Simulation summary

W₃Mo₄ (I4/mmm, tetragonal), neutral Mo vacancy (V_{Mo}) (site 2 of 2), supercell of 35 atoms
functional: HISS
density of states within about 0.4 eV of the Fermi level: 0.399 states/eV per atom